Computed values

r2SCAN predicts that S3 Th2 (Pnma, #62) has a formation energy of -2.23 eV per atom. In experiments on it, the formation enthalpy is -262 kcal/mol (298 K).